Calculated properties

crystal	space group	system	theory	remark	result
SnPbSi2Ge4	I-4	biaxial ε_∥ = +2%, (001) plane	PBE	-	energy relative to the unstrained structure 5.866 meV per atom; mean in-plane normal stress in the tension-positive convention 1.811 GPa
CuAgCl2	P-4m2	at 2 GPa	PBEsol	doubtful	lattice constant c 6.136 Å
HfTi2W3N6	P3m1	biaxial ε_∥ = -2%, (0001) plane	r2SCAN	-	density of states within about 0.4 eV of the Fermi energy 0.338 states/eV per atom; energy relative to the unstrained structure 17.50 meV per atom; mean in-plane normal stress in the tension-positive convention -14.00 GPa
HfZrO4	P-4m2	+3% uniaxial strain along [110]	PBEsol	-	energy relative to the unstrained structure 12.96 meV per atom; uniaxial stress σ (positive in tension) 12.89 GPa